Calculated properties

PET-MAD-S 1.6 (machine-learned potential) run on ordered AlP0.8Sb0.2 [Imm2, no. 44] finished: incompressibility = 72 GPa
PBE run on NiCo3Si4 [R3, no. 146] finished: average DOS within approximately ±0.2 eV of the Fermi level = 0.401 states/eV per atom
rev-vdW-DF2 run on In4C2Sn [R3m, no. 160] finished: average DOS within approximately ±0.2 eV of the Fermi level = 0.299 states/eV per atom
MACE-MPA-0 (machine-learned potential) run on ordered Zr0.5Ti0.5N [P3m1, no. 156] finished: mean atomic volume = 11 Å3/atom